Simulation summary

When In3 Ni12 Ta1 (No. 123) is calculated with r2SCAN, the DOS(EF) (with SOC) is 0.54 per eV per atom.